Calculated properties

Formula & Space group & Method & Remark & G_VRH [GPa] & Isotropic Young's modulus in the Voigt–Reuss–Hill (VRH) scheme [GPa] & Elastic tensor component C11 [GPa] & Elastic tensor component C12 [GPa] & Elastic tensor component C13 [GPa] & Elastic tensor component C33 [GPa] \\
\hline
Au2CoSn & No. 187 & PET-OMat-S (machine-learned potential) & not the ground state; doubtful: it relaxed to a cell whose proportions differ from the given one's by over 8% & 12.64 & 36.09 & 88.32 & 81.34 & 77.58 & 103.9 \\